Computed values

LiSr2CuSb2 [P-6m2] by vdW-DF-C09 -> me* 0.30 m_e
YPd₂Al [P6₃/mmc] by PBEsol -> lowest zone-centre optic mode frequency (negative when imaginary) 75.97 1/cm
C₂ClNO [P1̄], at 1.5 GPa by HSE06+D3(BJ) (remark: without LO-TO splitting) -> maximum zone-center phonon frequency (no LO-TO splitting) 2371 1/cm
SnSiO4 [Pmmm] by r2SCAN -> cell volume per atom 10.0 Å³/atom
RuCu₃ [Cmmm] by PBEsol -> lowest zone-centre optic mode frequency (negative when imaginary) 84.68 1/cm, λep 0.200, electronic MFP λe (T = 300 K) 19.39 nm
Pb₂HgSSe₂ [Imm2] by LDA -> electronic DOS in a window of about ±0.2 eV centered on the Fermi energy 0.179 states/eV per atom, VRH shear modulus G 16.12 GPa, aggregate Young's modulus Y (VRH) 44.68 GPa, Poisson's ratio from the Hill-averaged bulk and shear moduli 0.386, vL (polycrystal) 3.095 km/s, transverse acoustic velocity vT in polycrystalline form 1.333 km/s
D019 Mn₃Ge, -2.25% uniaxial strain along [0001], other dimensions held by MACE-MPA-0 (machine-learned potential) (remark: without LO-TO splitting) -> maximum zone-center phonon frequency (no LO-TO splitting) 234 1/cm
GaAlO₃ [R3m], at 0.5 GPa by r²SCAN+D3(BJ) (remark: doubtful: it relaxed to a cell whose proportions differ from the given one's by over 8%) -> lowest zone-centre optic mode frequency (negative when imaginary) 153.0 1/cm, lattice thermal conductivity at 300 K, averaged over x, y and z 6.043 W/m·K, κL perpendicular to c at 300 K 5.685 W/m·K, lattice thermal conductivity in the c direction at 300 K 6.759 W/m·K, average lattice thermal conductivity of the isotopically pure crystal at 300 K 6.060 W/m·K
V₈TeSe₃ [I4mm] by HSE06+D3(BJ) -> calculated E_gap 0.00 eV
Li₂AuBr [Fm3̄m] by vdW-DF3-opt2 -> hole conductivity effective mass (directional harmonic mean) 0.137 m_e, C11 84.03 GPa, C12 3.88 GPa, C44 -3.10 GPa
Te₅Se [P1] by PBEsol -> density 6.487 g/cm^3, mean nearest-neighbor separation 2.801 angstrom, cell length a 4.260 angstrom, b-axis lattice constant 7.189 angstrom, lattice constant c 7.237 angstrom, average bond length from Te to its 2 closest atoms 2.861 angstrom
Zr2C [P-3m1], on the lattice of Nb2C by r2SCAN -> mean nearest-neighbor separation 2.210 angstrom, avg. NN distance at the Zr site (3 neighbors) 2.210 angstrom